Computed values

According to DFT (r2SCAN), orthorhombic Ru2P (diruthenium phosphide) (Pnma) has a net magnetization of 0.0 μB per atom. According to DFT (r2SCAN), Pt4Zn3Ge5 (P-43m) has a net magnetization of 0.0 μB per atom. According to r2SCAN+rVV10, Rb4AgScF10 (P4/mmm) has a net magnetization of 0.0 μB per atom. According to DFT (r2SCAN), NaTbSi2O6 (P-1) (remark: 4f moments left out) has a net magnetization of 0.0 μB per atom. According to r2SCAN+rVV10, monoclinic Cs3BN2 (P21/c) has a net magnetization of 0.0 μB per atom. At the r2SCAN+rVV10 level, ZrTiTe2 (P-6m2) shows a net magnetization of 0.0 μB per atom. According to DFT (r2SCAN), tetragonal SrZnPF (P4/nmm) has a net magnetization of 0.0 μB per atom. According to r2SCAN+rVV10, BaCd2Bi2 (P-3m1) has a net magnetization of 0.0 μB per atom. At the rev-vdW-DF2 level, monoclinic NaSbI4 (C2/m) shows a net magnetization of 0.0 μB per atom. At the DFT (r2SCAN) level, tetragonal KRuAs (P4/nmm) shows a net magnetization of 0.0 μB per atom. According to DFT (r2SCAN), NaTeO3 (R3) has a net magnetization of 0.0 μB per atom. According to HSE06+D3, orthorhombic Zn2H3(BF4) (Pmn21) has a net magnetization of 0.0 μB per atom.